Computed values

With rMS-RPBEl, we obtain for theta-MnN (space group I4/mmm) a net magnetic moment μ of 0.00 μB per atom.
With PBEsol, we obtain for MnNiSn4 (space group P4/mmm) (remark: not the ground state) a net magnetic moment μ of 0.48 μB per atom.
Calculations on CaNiO2 (space group P4/mmm) with r²SCAN yield a net magnetic moment μ of 0.15 μB per atom.
With PBEsol, we obtain for Gd2NiO5Sr (space group Immm) a net magnetic moment μ of 1.68 μB per atom.
Calculations on FeISe2 (space group C2/m) with PBEsol yield a net magnetic moment μ of 0.00 μB per atom.
With PBEsol+U, we obtain for AgAl3Pr (space group I4mm) (biaxial ε∥ = +0.75%, (100) plane) a net magnetic moment μ of 0.41 μB per atom.
Calculations on AlB2-type B2Cr (space group P6/mmm) with LAK yield a net magnetic moment μ of 0.72 μB per atom.
Calculations on Mo2NbO6Ti (space group R3) (under 2.5 GPa pressure) with HSE06 yield a net magnetic moment μ of 0.30 μB per atom.
With rMS-RPBEl, we obtain for NNi8 (space group Fm-3m) (uniaxial strain ∥ [001]: +1%) a net magnetic moment μ of 0.36 μB per atom.
Calculations on CuMoO4 (space group Cmcm) with PBEsol yield a net magnetic moment μ of 0.17 μB per atom.
With PBEsol, we obtain for AlCo2GaHf2Ir2 (space group P-4m2) a net magnetic moment μ of 0.24 μB per atom.
With HSE06, we obtain for Au4CoRu4 (space group I4/mmm) (ε_biax = -3.6% in the (100) plane, all other strains zero) a net magnetic moment μ of 0.73 μB per atom.
With r²SCAN, we obtain for MnNi8PdPt2 (space group Amm2) a net magnetic moment μ of 0.93 μB per atom.
With PBEsol, we obtain for MnNi2Zn (space group R-3m) (keeping the MnIr2Zn lattice) a net magnetic moment μ of 0.00 μB per atom.
Calculations on MoPd4Ni3 (space group I4/mmm) (at 6 GPa) with PBEsol yield a net magnetic moment μ of 0.06 μB per atom.
Calculations on Co4Fe4N (space group I4/mmm) (+3.6% [110]/[001] shear strain) with LDA yield a net magnetic moment μ of 1.71 μB per atom.